First-principles data

[r²SCAN] GeO₁₄Si₃Y₄ (101) (Pm): specific surface energy = 1.07 J/m²